At the r²SCAN+rVV10 level, monoclinic BaAsH [P2<sub>1</sub>/m, No. 11] shows a n(H 1s) per atom summed over filled states of 1.0 and a normalized first moment of the occupied H 1s projected density of states about the VBM of -6.26 eV. At the r2SCAN meta-GGA level, monoclinic zirconium tantalum germanide (Zr<sub>2</sub>Ta<sub>3</sub>Ge<sub>4</sub>) [P2<sub>1</sub>/c, No. 14] shows a n(Zr 4d) per atom summed over filled states of 3.1, a centre of gravity of the occupied Zr 4d states with respect to the Fermi energy of -2.75 eV, a n(Ta 5d) per atom summed over filled states of 4.2, a centre of gravity of the occupied Ta 5d states with respect to the Fermi energy of -2.98 eV, a n(Ge 4s) per atom summed over filled states of 1.3 and a centre of gravity of the occupied Ge 4s states with respect to the Fermi energy of -10.07 eV. At the r2SCAN meta-GGA level, rhombohedral Tl<sub>2</sub>MnTe<sub>3</sub>O<sub>12</sub> [R-3m, No. 166] shows a n(Tl 6s) per atom summed over filled states of 1.9, a normalized first moment of the occupied Tl 6s projected density of states about the VBM of -2.29 eV, a n(Tl 6p) per atom summed over filled states of 0.4, a normalized first moment of the occupied Tl 6p projected density of states about the VBM of -2.77 eV, a n(Mn 3d) per atom summed over filled states of 4.8 and a normalized first moment of the occupied Mn 3d projected density of states about the VBM of -3.01 eV. According to r²SCAN+U, trigonal silver nickel scandium fluoride (AgNiScF<sub>6</sub>) [P-31c, No. 163] has a n(Ag 4d) per atom summed over filled states of 10, a normalized first moment of the occupied Ag 4d projected density of states about the VBM of -0.55 eV, a n(Ni 3d) per atom summed over filled states of 8.1, a normalized first moment of the occupied Ni 3d projected density of states about the VBM of -2.99 eV, a n(Sc 3d) per atom summed over filled states of 1.0 and a normalized first moment of the occupied Sc 3d projected density of states about the VBM of -4.92 eV.